compound  symmetry  system  method  remark  result
calcium manganese nitride (Ca3MnN3)  R-3  He_i defect  r2SCAN meta-GGA  -  He binding energy (one added atom) -0.70 eV; relaxation volume Ω_rel of an interstitial helium atom 2.8 Å³; total magnetic moment of the cell with one extra He atom relative to the pristine cell 0.00 μ_B
calcium scandium oxide (CaSc2O4)  Fd-3m  He_i defect  r2SCAN meta-GGA  -  He binding energy (one added atom) -0.80 eV; relaxation volume Ω_rel of an interstitial helium atom 2.4 Å³; total magnetic moment of the cell with one extra He atom relative to the pristine cell 0.00 μ_B
Al4CO4  P2_1  He_i defect  r2SCAN meta-GGA  -  He binding energy (one added atom) -0.45 eV; relaxation volume Ω_rel of an interstitial helium atom 3.0 Å³; total magnetic moment of the cell with one extra He atom relative to the pristine cell 0.00 μ_B
hafnium nitride (Hf3N4)  P2_1/m  He_i defect  r2SCAN meta-GGA  -  He binding energy (one added atom) -0.51 eV; relaxation volume Ω_rel of an interstitial helium atom 3.3 Å³; total magnetic moment of the cell with one extra He atom relative to the pristine cell 0.00 μ_B
Sc2IrO6  P42/mnm  interstitial He  r2SCAN meta-GGA  -  He binding energy (one added atom) -1.26 eV; relaxation volume Ω_rel of an interstitial helium atom 1.3 Å³; total magnetic moment of the cell with one extra He atom relative to the pristine cell 0.00 μ_B
EuRu2P2  I4/mmm  interstitial He  r2SCAN meta-GGA  in a cell of 15 atoms  He binding energy (one added atom) -1.46 eV; relaxation volume Ω_rel of an interstitial helium atom 11.7 Å³
niobium aluminum carbide (Nb3Al3C)  Fd-3m  He_i defect  r2SCAN meta-GGA  in a cell of 28 atoms  He binding energy (one added atom) -3.62 eV; relaxation volume Ω_rel of an interstitial helium atom 3.3 Å³
zirconium zinc carbide (Zr3ZnC)  Cmcm  He_i defect  r2SCAN meta-GGA  in a cell of 20 atoms  He binding energy (one added atom) -2.03 eV; relaxation volume Ω_rel of an interstitial helium atom 5.5 Å³
GeSiO4  C2221  interstitial He  r2SCAN meta-GGA  -  He binding energy (one added atom) -0.27 eV; relaxation volume Ω_rel of an interstitial helium atom 14.7 Å³; total magnetic moment of the cell with one extra He atom relative to the pristine cell 0.00 μ_B
Pd5ZnAl5 intermetallic  P3m1  He_i defect  r2SCAN meta-GGA  in a cell of 33 atoms  He binding energy (one added atom) -1.26 eV; relaxation volume Ω_rel of an interstitial helium atom 3.9 Å³
Ti9Si2C6  P-31m  He_i defect  r2SCAN meta-GGA  in a cell of 17 atoms  He binding energy (one added atom) -1.14 eV; relaxation volume Ω_rel of an interstitial helium atom 4.1 Å³
strontium tantalum oxide (SrTa2O6)  P4_2/mnm  He_i defect  r2SCAN meta-GGA  -  He binding energy (one added atom) -0.58 eV; relaxation volume Ω_rel of an interstitial helium atom -11.4 Å³; total magnetic moment of the cell with one extra He atom relative to the pristine cell 0.00 μ_B
CaZr12C8O8  R-3m  interstitial He  r2SCAN meta-GGA  -  He binding energy (one added atom) -0.21 eV; relaxation volume Ω_rel of an interstitial helium atom 3.6 Å³; total magnetic moment of the cell with one extra He atom relative to the pristine cell 0.00 μ_B
barium scandium hafnium oxide (Ba4Sc2Hf2O11)  I4/mmm  He_i defect  r2SCAN meta-GGA  -  He binding energy (one added atom) -0.30 eV; relaxation volume Ω_rel of an interstitial helium atom 1.2 Å³; total magnetic moment of the cell with one extra He atom relative to the pristine cell 0.00 μ_B
hafnium titanium oxide (Hf5TiO12)  P1  He_i defect  r2SCAN meta-GGA  in a cell of 18 atoms  He binding energy (one added atom) -0.29 eV; relaxation volume Ω_rel of an interstitial helium atom 3.3 Å³
sodium tungsten oxide (NaWO3)  Pnma  He_i defect  r2SCAN meta-GGA  in a cell of 20 atoms  He binding energy (one added atom) -1.16 eV; relaxation volume Ω_rel of an interstitial helium atom 3.1 Å³